formula & symmetry & method & remark & result \\
\hline
YWN3 & R3c & r2SCAN & - & a-axis length 5.544 Å; c-axis length 13.78 Å; mass per unit volume 8.552 g/cc; mean nearest-neighbor separation 1.971 Å; min. N–1NN distance 1.875 Å; distance from nitrogen to the furthest atom in its first coordination sphere 1.875 Å \\
InAgAuPd & I-4m2, tetragonal & optB86b-vdW & doubtful: it includes the strain energy of another functional's geometry & E_form -0.26 eV per atom \\